First-principles data

We ran PBEsol on Zr2Au3Ag (P4mm) and found that its basal-plane ρλ is 27.75 10⁻¹⁶ Ω m², its ρλ product along [001] is 59.24 10⁻¹⁶ Ω m² and its isotropic Poisson ratio (VRH) is 0.400.

When Al4P2AsSb (Amm2, No. 38) ((001)-plane biaxial strain: +1.5%, cell clamped out of plane) is calculated with HSE12, the calculated Eg^dir is 1.532 eV.

When Cs4TlBr5 (I4, No. 79) (-0.5% (001) biaxial strain) is calculated with LAK, the calculated band gap is 4.3 eV.

We ran HSE06 on ScAg3As2O8 (C2/m, No. 12) (P = 6 GPa) and found that its volume per atom is 13 A^3/atom.